First-principles data

formula  space group  system  method  remark  result
(100)-oriented WVO$_{4}$ surface  Cmmm, #65  O-terminated, with VWO$_{2}$ beneath  r²SCAN  -  WF 4.8 eV
GaCuSeS  I2$_{1}$2$_{1}$2$_{1}$, #24  Mg atom occupying a Ga lattice site (Mg$_\text{Ga}$)  HSE06  -  E(0/-) - E$_{VBM}$ 0.06 eV; E$_{CBM}$ - E(0/-) 1.68 eV
(11$\bar{2}$1)-oriented InPdTb surface  P$\bar{6}$2m, #189  terminated by 2 Pd, with 2 Tb beneath  r²SCAN  -  WF 3.6 eV
(010)-oriented Ag$_{2}$Mg$_{10}$Y surface  Fmmm, #69  terminated by 2 Ag, with 2 Mg beneath  r²SCAN  -  WF 3.7 eV
(100)-oriented tribarium silicate surface  I4/mcm, #140  Ba-terminated, with 2 O beneath  r²SCAN  -  γ$_{surf}$ 0.8 J/m^2
BaMn4O8  I4/m  (110) surface, ending in half a plane of O over half a plane of Ba, half a plane of O and Mn  r²SCAN  -  γ$_{surf}$ 1.4 J/m^2
Bi$_{2}$Ba$_{2}$O$_{7}$  Imma, #74  K atom occupying a Ba lattice site (K$_\text{Ba}$), Wyckoff site 4c, atomic coordinates 0.25, 0.25, 0.25  HSE06  -  E(+/-) - E$_{VBM}$ 0.58 eV; E$_{CBM}$ - E(+/-) 0.86 eV
ordered Mg$_{0.2}$Cd$_{0.8}$Te  R3m, #160  missing Cd atom (V$_\text{Cd}$), 3a (0, 0, 0.2), allowed μ$_{i}$ giving the lowest defect ΔH$_{f}$  r²SCAN+rVV10 with HSE06 band edges  -  E$_{form}$ at the VBM (q = -2) 2.97 eV
Ga4SbAs3  P-43m  As migration by the interstitial mechanism, path: the easiest  r²SCAN+rVV10 on a learned potential's paths  -  diffusion barrier 0.62 eV
(010)-oriented Rh$_{2}$RuCoLa$_{8}$ surface  P2/m, #10  La$_{2}$Rh-terminated, with La$_{2}$Ru beneath  r²SCAN  -  WF 2.8 eV
corundum (alumina)  -  Ca–F complex (Ca$_\text{Al}$–F$_\text{O}$)  r²SCAN  -  metastable E(-/2-) - E$_{VBM}$ 6.47 eV
strontium stannate  Cmcm, #63  Ni atom occupying a Sn lattice site (Ni$_\text{Sn}$)  r²SCAN with HSE06 band edges  further charges may be stable  number of unpaired spins in charge state +1 1; number of unpaired spins in charge state 0 0.00; number of unpaired spins in charge state -1 1; number of unpaired spins in charge state -2 2